Calculations on SnGeSi4 [P3m1, no. 156] with r²SCAN yield a me* of 0.28 m0.
With LDA, we obtain for GaAgCl3Br [P1, no. 1] a me* of 0.38 m0.
Calculations on Cs2HgGeSe4 [I-42m] with PBEsol yield a me* of 0.47 m0.
Calculations on MgSrBr2 [R-3m, no. 166] with r²SCAN yield a me* of 0.28 m0.
Calculations on Ba2SrMgZn2Se6 [C2/m] with PBEsol yield a me* of 0.40 m0.
Calculations on AlPSiS [P3m1, no. 156] with TASK yield a me* of 0.55 m0.
With r²SCAN, we obtain for BiRuTiLi [F-43m, no. 216] a me* of 0.44 m0.
With EV93, we obtain for Rb2VF4 [I4/mmm] a me* of 0.55 m0.
With N12, we obtain for Al2AuNaSe4 [I-4, no. 82] a me* of 0.15 m0.
With r²SCAN, we obtain for CaCu2GeS4 [I-42m, no. 121] (remark: doubtful) a me* of 0.74 m0.
Calculations on Hg4MgSTe4 [I-4m2, no. 119] with HSE06 yield a me* of 0.05 m0.
With PBEsol, we obtain for ZrPbO4 [I41md] a me* of 0.27 m0.